DFT results

Calculations on Li4Br3Cl (Pm-3m) with HSE06, on the structure from r²SCAN+rVV10, of the electrons alone, at long wavelengths yield a HSE06 birefringence of 0.000 and a n_HSE06 of 1.779.
Calculations on CsSn₂Cl₅ (No. 140) with HSE06, on the structure from r²SCAN+rVV10, of the electrons alone, at long wavelengths yield a HSE06 birefringence of 0.227 and a n_HSE06 of 1.925.
Calculations on SrC₄O₄ (No. 119) with HSE06, on the structure from r²SCAN, of the electrons alone, at long wavelengths yield a HSE06 birefringence of 0.392 and a n_HSE06 of 1.695.
Calculations on BeSiSb₂ (No. 115) with HSE06, on the structure from r²SCAN, of the electrons alone, at long wavelengths yield a HSE06 birefringence of 0.044 and a n_HSE06 of 3.446.
With HSE06, on the structure from r²SCAN, of the electrons alone, at long wavelengths, we obtain for L-SbOF (Pnma) a HSE06 birefringence of 0.307 and a n_HSE06 of 1.885.
With HSE06, on the structure from r²SCAN, of the electrons alone, at long wavelengths, we obtain for BiTaOF6 (P21) a HSE06 birefringence of 0.102 and a n_HSE06 of 1.635.
Calculations on SrBO₂(ClO₂) (No. 8) with HSE06, on the structure from r²SCAN, of the electrons alone, at long wavelengths yield a HSE06 birefringence of 0.179 and a n_HSE06 of 1.574.
With HSE06, on the structure from r²SCAN, of the electrons alone, at long wavelengths, we obtain for HgGaF4 (P-1) a HSE06 birefringence of 0.223 and a n_HSE06 of 1.639.
Calculations on KPt₅(CN)₁₁ (No. 5) with HSE06, on the structure from r²SCAN, of the electrons alone, at long wavelengths yield a HSE06 birefringence of 0.491 and a n_HSE06 of 1.776.
Calculations on NaTa(BO₃)₂ (No. 163) with HSE06, on the structure from r²SCAN, of the electrons alone, at long wavelengths yield a HSE06 birefringence of 0.238 and a n_HSE06 of 1.764.
With HSE06, on the structure from r²SCAN, of the electrons alone, at long wavelengths, we obtain for Zn₂PO₄ (No. 2) a HSE06 birefringence of 0.084 and a n_HSE06 of 1.691.